r2SCAN, from the optical spectrum predicts that orthorhombic HfRuP [Pnma] has a Drude plasma energy ħω_p of 2.80 eV.